MACE-MPA-0 (machine-learned potential) predicts that ordered Ta0.25Nb0.75P in #5 has a lowest Γ-point phonon frequency excluding acoustic modes (imaginary reported as negative) of 102.8 cm^-1.
PBE predicts that AgSi3 in #187 (remark: doubtful) has a density of states within about 0.2 eV of the Fermi energy of 0.387 states/eV per atom and an average electron speed at the Fermi level of 9.662 10⁵ m/s.
PBE gives LaBiGa2O6 in #146 a calculated Eg^dir of 3.178 eV.
MACE-MPA-0 (machine-learned potential) gives Nb2RuPt in #123 a single-crystal elastic constant C44 of 71.38 GPa, a Poisson's ratio (Hill) of 0.354, a longitudinal wave velocity of the polycrystalline aggregate of 4.826 km/s, an isotropic aggregate VS of 2.295 km/s and a Debye characteristic temperature from elastic data of 301.6 K.
PW91 gives cubic perovskite PbTiO3 (initial space group: Pm-3m) a calculated band-gap energy of 1.65 eV.
AM05 predicts that a 2D form of VSnS2Se2 (ΔL/L0 = +1.5% along the in-plane direction orthogonal to a shortest lattice vector, other dimensions clamped) has a density of states within about 0.2 eV of the Fermi energy of 0.503 states/eV per atom, a spin polarization near EF of 53.28 % and a maximum atom-resolved spin moment of 0.918 μB.
revPBE gives Nb4MoN5 in R-3m (at 20 GPa) (remark: doubtful) a density of states within about 0.2 eV of the Fermi energy of 0.456 states/eV per atom.
WC predicts that spinel ZnY2Se4 (remark: doubtful: it includes the strain energy of another functional's geometry) has an E_form of -1.55 eV atom⁻¹.